First-principles data

Ni₆Rh₇ (R-3m) by r2SCAN+DMFT at 600 K with a fixed double counting -> relative change in ρ at one-tenth of the assumed scattering rate 47 %
HfTa₆Mo₅ (Immm) by DFT-r2SCAN -> calculated density 14.08 g/cm3, formation energy ΔEcp relative to the most competing phases 55 meV/atom, E_coh 6.97 eV per atom, density of states at the Fermi energy 0.77 per eV per atom